Computed values

Ag1 Au1 In3 Ir1 Y3 (space group P-6, hexagonal) | DFT-r2SCAN | E_form -0.77 eV per atom
ordered ScMg0.25Zn0.75 (space group R-3m, rhombohedral) | DFT-r2SCAN | E_form -0.31 eV per atom
Cr5MnRh6 (space group Cmmm) | DFT-r2SCAN | E_form -0.20 eV per atom
C8H8ClN3O5Ru (space group P-1) | r²SCAN+rVV10 | E_form -0.43 eV per atom
Sb1 Sc5 Si2 (space group I4/mcm, tetragonal) | DFT-r2SCAN | E_form -0.84 eV per atom
YScIn2 (space group Fm-3m) | DFT-r2SCAN | E_form -0.54 eV per atom
As1 Au2 In1 Se4 (space group P1, triclinic) | r²SCAN+rVV10 | E_form -0.16 eV per atom
Ba1 Cu1 P1 (space group P-6m2, hexagonal) | DFT-r2SCAN | E_form -0.89 eV per atom
Ba2 Mg1 O6 Te1 (space group Fm-3m, cubic) | DFT-r2SCAN | E_form -2.52 eV per atom
Be1 Ra2 Sb2 (space group Ibam, orthorhombic) | r²SCAN+rVV10 | E_form -0.84 eV per atom
Ba3 O2 P2 S6 (space group P-3m1, trigonal) | r²SCAN+rVV10 | E_form -1.90 eV per atom
Ba2TbSbO6 (space group Fm-3m) | DFT-r2SCAN | E_form -2.95 eV per atom
ordered Nb3In0.75Ga0.25 (space group Pmmm, orthorhombic) | DFT-r2SCAN | E_form -0.10 eV per atom
Ag1 Al1 Cu1 Y1 (space group F-43m, cubic) | DFT-r2SCAN | E_form -0.32 eV per atom
Au1 Sn1 Sr1 (space group C2/m, monoclinic) | DFT-r2SCAN | E_form -0.75 eV per atom
I4 Pd1 Rb2 (space group P4/mmm, tetragonal) | r²SCAN+rVV10 | E_form -1.07 eV per atom